Ti2WAl5 (Pmm2) by hybrid DFT (HSE06) -> calculated E_g 0.0 eV
Ag2CuAl3 (P-3m1), on the lattice of Pd2CuAl3 by DFT (r2SCAN) -> average distance from each atom to its closest neighbor 2.575 Å, mean Ag-site bond distance (CN = 8) 2.629 Å
alpha-SnS (Pnma), -0.75% biaxial strain in the (001) plane by PBEsol on HSE06 bands + spin-orbit coupling (remark: doubtful) -> μ_p at room temperature (isotropic average) 31.55 cm2/V·s, μ_h (300 K, perpendicular to the strained plane) 43.75 cm2/V·s; vs lab value: SnS (Pnma): hole mobility 90 cm²/(V s) (single crystal, 1e+18 carriers per cm³, 300 K, p-type)
In3Zn3Pt2PdZr3 (Imm2), at 5 GPa by vdW-DF2 -> DOS within ~0.4 eV of E_F 0.415 states/eV per atom
anti-CdI2-type Ti2O (P-3m1) by optB88-vdW -> ab-plane ρ × λ 22.00 10⁻¹⁶ Ω m², ρ × λ parallel to the c axis 11.17 10⁻¹⁶ Ω m²
AuRbS2 (P4/mbm) by BEEF-vdW -> effective mass of electrons 0.77 m0
BiLiRb2 (Cmcm) by hybrid DFT (HSE06) -> volume 42 A^3/atom
Ba2ScO3 (Immm) by hybrid DFT (HSE06) -> volume 18 A^3/atom